First-principles data

Crystal  Case  Method  Remark  W-W bond length (min) [angstrom]  Largest bonded W–W distance [angstrom]  Bond length between surface W and adsorbate Hf [angstrom]
bare W(110)  surface W atom (bonded to 10 W, and to Hf of the adsorbate; 0.2 Å below the adsorbate-free surface's top heavy atom) beside intact adsorbed HfBr4, coverage 0.88 per nm²  r2SCAN+rVV10  at best metastable, as a reacted form is lower  2.59  3.17  2.53